DFT results

unsupported (101) thin film of polar orthorhombic HfO2 (space group Pmn21) with a thickness of 6 metal-atom layers, Miller indices based on a 3.4 × 5.1 × 3.8 Å unit cell, F⁻ adsorption on the positive face and F-for-O substitution on the negative face, 1 of each per 26 Å² surface cell by one-shot HSE06 on r2SCAN+rVV10 orbitals and geometries (remark: not checked against measurements; includes the effect of the field from its faces' net charge; it may have no barrier to the lower form; only metastable) → excess energy per surface area (mean of both faces, relative to the crystal and free HF and H2O at 0 K) 1.148 J/m², energy relative to the bulk monoclinic (P21/c) phase and free HF and H2O at 0 K 448.4 meV per cation
vacuum-separated Hf0.5Zr0.5O2 (011) slab containing 8 cation planes and constructed from the non-centrosymmetric orthorhombic structure (space group Pca2_1), polar axis c, Hf and Zr in alternate planes, with 1 × (O replaced by NH) on each face per 37 Å² cell, faces named by its polarization as cut by r2SCAN on r2SCAN+rVV10 geometries (remark: not checked against measurements; the film left that phase as it relaxed, and what it became depends on the search) → excess energy per surface area (mean of both faces, relative to the crystal and free NH3 and H2O at 0 K) 1.926 J/m², energy relative to the bulk monoclinic (P21/c) phase and free NH3 and H2O at 0 K 618.0 meV per cation
vacuum-separated ZrO2 (111) slab containing 5 cation planes and constructed from the non-centrosymmetric orthorhombic structure (space group Pca2_1), top and bottom surfaces each with 2 NH replacing oxygen per 46 Å² cell, polar direction c by PBEsol on r2SCAN+rVV10 geometries (remark: not checked against measurements; includes the effect of the field from its faces' net charge) → excess energy per surface area (mean of both faces, relative to the crystal and free NH3 and H2O at 0 K) 1.933 J/m², energy relative to the bulk monoclinic (P21/c) phase and free NH3 and H2O at 0 K 604.3 meV per cation, energy change from the bare film (per O replaced by NH, taking up NH3 and giving off H2O, negative if favorable) 0.916 eV